| crystal | symmetry | case | measured | method | remark | result |
|---|---|---|---|---|---|---|
| intermetallic CoNi | R-3m, no. 166 | - | CoNi (Fm-3m): ordered moment = 1.8 μB (for Co, neutron diffraction) | DFT (LDA) | - | D(E) averaged from about 0.4 eV below to about 0.4 eV above EF 1.318 states/eV per atom; electron spin polarization in an energy window around EF -53.46 %; maximum spin magnetic moment on a single atom 1.560 μB |
| CuSrSeF | P4/nmm, no. 129 | (100) slab, 4.0-Å-thick slab | - | hybrid DFT (HSE06) | - | CBM depth below vacuum 2.62 eV |
| TiIr2 | Cmmm | (100) surface, 7.7 Å film | - | DFT (LDA) | doubtful: it includes the strain energy of another functional's geometry | surface energy 3.76 J/m^2 |
| ZnIn2SeS3 | Cm | - | - | hybrid DFT (HSE06) | - | hole conductivity effective mass (directional harmonic mean) 0.469 m0; enthalpy of mixing ΔH_mix from the P-42m end members ZnIn2Se4 and ZnIn2S4 2.966 meV/atom |
| intermetallic TaNi3 | R-3m, no. 166 | (0001) slab, 6.4-Å-thick slab | - | DFT (PBEsol) | - | vacuum work function 5.00 eV |
| titanium niobium silicide (TiNbSi4) | C2/m, no. 12 | (100) slab, 20.4-Å-thick slab | - | DFT (r2SCAN) | - | vacuum work function 4.35 eV |
| Hf4Zr2CN5 | C2/m | (010) surface, 14.5 Å film | - | DFT (r2SCAN) | - | mean NN distance 2.217 Å; film thickness t from the outermost nuclear positions 12.76 Å; min. internuclear distance 2.158 Å |
| SnGe5 | Cmc21 | (110) surface, 12.3 Å film, hydrogen-capped | - | hybrid DFT (HSE06) | - | ionisation energy 4.67 eV |
| Sn2As2STe4 | C2/m, no. 12 | - | - | evGW@r2SCAN | doubtful | computed electronic band gap 0.27 eV |
| scandium indium telluride (Sc3In2Te6) | C2/m, no. 12 | (010) slab, 12.3-Å-thick slab | - | hybrid DFT (HSE06) | - | computed electronic band gap 0.00 eV |
| Ca2LaGa6 | P6/mmm | - | - | DFT (PBEsol) | - | volume per atom 22.6 Å³ per atom |
| intermetallic Nb10CuRh | C2/m, no. 12 | - | - | WC | - | D(E) averaged from about 0.4 eV below to about 0.4 eV above EF 0.974 states/eV per atom |
| intermetallic LaRuSn | C2/m, no. 12 | - | - | DFT (r2SCAN) | - | volume per atom 24.2 Å³ per atom |
| intermetallic TiPd4Al3 | R-3m, no. 166 | - | - | DFT (PBEsol) | without LO-TO splitting | highest-frequency Γ mode without LO–TO splitting 283 1/cm |
| Zr3RhNi2Ga3 | P-62m | (10-10) surface, 17.9 Å film | - | HISS | - | computed electronic band gap 0.00 eV |
| Zr8C5N3 | R-3m | - | - | WC | - | D(E) averaged from about 0.4 eV below to about 0.4 eV above EF 0.246 states/eV per atom |
| strontium nickel germanide (SrNi2Ge) | P6_3/mmc, no. 194 | Cu substitutional on Ni (Cu_{Ni}), substituted fraction x = 1/16 | - | TM | - | D(E) averaged from about 0.4 eV below to about 0.4 eV above EF 0.609 states/eV per atom |
| intermetallic TaNiGa | I4mm, no. 107 | - | - | DFT (r2SCAN) | - | volume per atom 13.9 Å³ per atom |
| PuPd2Si2 | I4/mmm | - | - | DFT (r2SCAN) | not the ground state | volume per atom 17.2 Å³ per atom |
| intermetallic Ni3CuAl2 | Cmmm, no. 65 | (100) slab, 5.2-Å-thick slab | - | DFT (r2SCAN) | - | D(E) averaged from about 0.2 eV below to about 0.2 eV above EF 0.696 states/eV per atom |
| rhodium platinum germanide (RhPtGe2) | Pmn2_1, no. 31 | - | - | PET-OMat-S (machine-learned potential) | - | bulk modulus K 153 GPa |
| intermetallic Ca2Cu7Al3 | P2/m, no. 10 | neutral Al-on-Cu antisite (Al_{Cu}) (site 1 of 5), 24 atoms per supercell | - | DFT (r2SCAN) | - | average outward relaxation of the first-neighbor shell around the defect 0.020 Å; maximum host-atom displacement Δr_max 0.067 Å |
| intermetallic YbCuAl2 | C2/m, no. 12 | neutral Al-on-Yb antisite (Al_{Yb}) (20-fold site), 36-atom cell, chemical potentials of the pure elements | - | DFT (r2SCAN) | doubtful: it includes the strain energy of another functional's geometry | defect formation energy 2.71 eV |
| palladium aluminum germanide (Pd7AlGe2) | I4/mmm, no. 139 | - | - | PET-MAD-S 1.6 (machine-learned potential) | without LO-TO splitting | highest-frequency Γ mode without LO–TO splitting 246 1/cm |
| yttrium hafnium phosphide (Y2HfP3) | I4/mmm, no. 139 | (100) slab, 11.6-Å-thick slab | - | DFT (PBEsol) | - | D(E) averaged from about 0.2 eV below to about 0.2 eV above EF 0.327 states/eV per atom |
| B3 magnesium selenide | - | Cr substitutional on Mg (Cr_{Mg}), doped with 6.25% chromium | - | SCAN+rVV10 | - | net μ_spin per cell 4.001 μB; maximum spin magnetic moment on a single atom 3.757 μB |
| Sn3TaTe5SSe2 | Pm, no. 6 | - | - | r2SCAN+rVV10 | - | ⟨dNN⟩ for S 2.431 Å; ⟨dNN⟩ for Te 2.875 Å |
| Ruddlesden-Popper strontium orthotitanate | - | (100) slab, 7.7-Å-thick slab | - | rigid-ion Morse (force field) | - | surface energy 1.07 J/m^2 |
| Sr6ZrO8 | Fm-3m | - | - | rigid-ion Morse (force field) | - | bulk modulus K 71 GPa |
| intermetallic Zr3Pt3ZnAl2 | Amm2, no. 38 | - | - | DFT (PBEsol) | - | bulk modulus K 165 GPa |
| Sn2VS2Se4 | Cm, no. 8 | - | - | r2SCAN+D3(BJ) | - | D(E) averaged from about 0.2 eV below to about 0.2 eV above EF 0.289 states/eV per atom; electron spin polarization in an energy window around EF 73.12 %; maximum spin magnetic moment on a single atom 1.373 μB |
| SrTe2 | I4/mcm | (100) surface, 3.5 Å film | - | DFT (r2SCAN) | - | CBM depth below vacuum 3.66 eV |